Q: What does r2SCAN give for SnPt2Sb3 (space group Pm)?
A: The second-order elastic constant C44 is 39.3 GPa, the second-order elastic constant C55 is 76.0 GPa, the second-order elastic constant C66 is 64.9 GPa, the second-order elastic constant C15 is -0.1 GPa, the second-order elastic constant C25 is 1.4 GPa and the second-order elastic constant C35 is 0.8 GPa.

Task: estimate the r2SCAN+rVV10 result for ScBi3Se6 (space group P21/m).
Answer: hole eff. mass (6° from ab-plane normal) 0.58 m₀, hole effective mass along b 1.2 m₀ and valence-band hole effective mass at an angle of 6° to a 1.6 m₀

Task: estimate the r2SCAN result for Li2RbH3 (space group I4/mmm).
Answer: electric field gradient Vzz at Rb 5.92 ×10²¹ V/m², η of the EFG at Rb 0.00, magnitude of the Rb quadrupole coupling constant 19.1 MHz, highest-frequency Rb NQR line 9.55 MHz, electric field gradient Vzz at Li 0.042 ×10²¹ V/m² and η of the EFG at Li 0.00

Task: estimate the r2SCAN+rVV10 result for HgCsBr2 (space group I-42m).
Answer: calculated direct band gap 0.89 eV and calculated SOC-corrected band gap 0.90 eV

Q: What does r2SCAN give for In3Au2CuLa3 (space group P-62m)?
A: The calculated band gap is 0.0 eV.

Q: What does r2SCAN + spin-orbit coupling give for Cs2SeBr2F4 (space group I4/mmm)?
A: The magnitude of the valence-band spin splitting is 0.00 meV, the VB spin-splitting coefficient α is 0.00 eV Å, the spin splitting of the conduction band is 0.00 meV and the spin-splitting coefficient α for conduction electrons is 0.00 eV Å.

Q: What does r2SCAN give for CaScIn2 (space group P4/mmm)?
A: The ρλ product along the least favorable axis is 40.1 ×10⁻¹⁶ Ω m².

Task: estimate the r2SCAN result for Ir2NiZr (space group P4/mmm) (remark: metallic, and in good metals electrons carry most of the heat).
Answer: Wiedemann–Franz estimate of κe at room temperature 58 W/m·K, Pugh ratio (K/G) 1.93, longitudinal sound velocity 5.31 km/s, transverse acoustic velocity 2.94 km/s, mean sound velocity vm 3.28 km/s, Debye temperature 398 K and theoretical minimum κL 1.0 W/m·K

Task: estimate the HSE06 result for C15H9F3O2 (space group P21).
Answer: calculated band gap 4.0 eV

Task: estimate the r2SCAN shifted to the HSE06 gap result for Nd2Be2SiO7 (space group P-421m).
Answer: ordinary refractive index at 589 nm 1.85 and refractive index along the c axis at 589 nm 1.82

Task: estimate the r2SCAN result for Am3AlO5 (space group I4/mcm).
Answer: Al 3p PDOS at EF (states/eV/Al atom) 0.003, Am 6d PDOS at EF (states/eV/Am atom) 0.023, Am 5f PDOS at EF (states/eV/Am atom) 1.73 and O 2p PDOS at EF (states/eV/O atom) 0.087

Q: What does r2SCAN give for Zr3Pd12Al (space group P4/mmm)?
A: The Im ε_inter at ħω = 3 eV is 17 and the Im ε_inter at ħω = 5 eV is 8.2.